| Crystal | System | Theory | DOS near E_F (about ±0.2 eV) [states/eV per atom] |
|---|---|---|---|
| Al5 Cu1 Ru4 | film with its surfaces parallel to the (110) planes, ~9 Å slab cut parallel to {310} of the cubic parent structure, with Ir occupying the outermost Ru sites | LDA | 0.606 |